- TaNbRuCu (P2/m): HSE06 average DOS within approximately ±0.2 eV of the Fermi level 0.490 states/eV per atom, mean magnitude of the group velocity on the Fermi surface 5.991 10⁵ m/s
- rhombohedral In4CuSb4S (R3m, #160), on the lattice of CdIn4Sb4S: r2SCAN average DOS within approximately ±0.2 eV of the Fermi level 0.551 states/eV per atom
- hexagonal SnPd (P6_3/mmc, #194): HSE06 average DOS within approximately ±0.2 eV of the Fermi level 0.365 states/eV per atom, mean magnitude of the group velocity on the Fermi surface 10.64 10⁵ m/s
- rhombohedral Al2InBSb4 (R3m, #160): vdW-DF3-opt2 average DOS within approximately ±0.2 eV of the Fermi level 0.067 states/eV per atom
- ScPt2Zn (I4/mmm): vdW-DF3-opt1 average DOS within approximately ±0.2 eV of the Fermi level 0.290 states/eV per atom, mean magnitude of the group velocity on the Fermi surface 7.378 10⁵ m/s
- V3B4 (Immm): r2SCAN average DOS within approximately ±0.2 eV of the Fermi level 0.385 states/eV per atom
- monoclinic LiO8 (Cm, #8), +4.5% shear strain between [010] and [100]: MN15-L (remark: doubtful: the cells may differ in a second way, such as a distortion that only some of them made, so their differences needn't come from the stated change) average DOS within approximately ±0.2 eV of the Fermi level 0.268 states/eV per atom
- cubic GaRh2Mn (Fm-3m, #225): r2SCAN average DOS within approximately ±0.2 eV of the Fermi level 0.590 states/eV per atom, mean magnitude of the group velocity on the Fermi surface 3.177 10⁵ m/s, spin polarization near the Fermi level 62.44 %, largest local spin magnetic moment μ_spin 3.849 μB
- tetragonal BiCuSr (I4_1md, #109): LDA average DOS within approximately ±0.2 eV of the Fermi level 0.315 states/eV per atom
- orthorhombic Al2NiAu2Zr3Mg (Amm2, #38), on the lattice of MgZr3Ir2NiAl2: HSE06 (remark: doubtful: it relaxed to a cell whose proportions differ from the given one's by over 8%) average DOS within approximately ±0.2 eV of the Fermi level 0.491 states/eV per atom
- cubic InPd3 (Pm-3m, #221), +1.6% uniaxial strain along [110]: HSEsol average DOS within approximately ±0.2 eV of the Fermi level 0.486 states/eV per atom, mean magnitude of the group velocity on the Fermi surface 5.437 10⁵ m/s, strain energy Es 1.125 meV per atom, uniaxial stress (+ tensile, − compressive) 1.208 GPa
- hexagonal AlCuNiTi (P-6m2, #187), on the lattice of ZrNiCuAl: r2SCAN average DOS within approximately ±0.2 eV of the Fermi level 0.663 states/eV per atom
- ZrRuPdGa (F-43m): HSE06 average DOS within approximately ±0.2 eV of the Fermi level 0.568 states/eV per atom, mean magnitude of the group velocity on the Fermi surface 4.803 10⁵ m/s
- trigonal ReNbSSe3 (P3m1, #156): r²SCAN+rVV10 (remark: doubtful: the cells may be in different spin or electronic states, so their differences needn't come from the stated change) average DOS within approximately ±0.2 eV of the Fermi level 0.530 states/eV per atom
- tetragonal Sc2S (P4/nmm, #129), +1.5% biaxial strain in the (100) plane: optB88-vdW average DOS within approximately ±0.2 eV of the Fermi level 0.839 states/eV per atom
- orthorhombic AgSi (Immm, #71): r²SCAN+SOC average DOS within approximately ±0.2 eV of the Fermi level 0.283 states/eV per atom, mean magnitude of the group velocity on the Fermi surface 6.940 10⁵ m/s